First-principles data

Within DFT-r2SCAN, Zr5Sn3P in P63/mcm is found to have a bulk modulus of 117 GPa. Cu2ZnSnSe3S in P1 was studied in DFT-r2SCAN, where its bulk modulus equals 67 GPa. Cd1 N3 Ti4 in P6$_{3}$/mmc, No. 194 was studied in DFT (LDA), where its bulk modulus equals 208 GPa. Pd4 Y2 Zn3 in Cmce, No. 64 was studied in DFT-r2SCAN, where its bulk modulus equals 117 GPa. Cu24Al7Si in Imm2 was studied in DFT-r2SCAN, where its bulk modulus equals 154 GPa. Within DFT-r2SCAN, Li8 Mg7 O16 Rb8 Ru1 in Cm, No. 8 is found to have a bulk modulus of 56 GPa. Within DFT-r2SCAN, C2 Ga1 Ge1 Nb4 in P-6m2, No. 187 is found to have a bulk modulus of 195 GPa.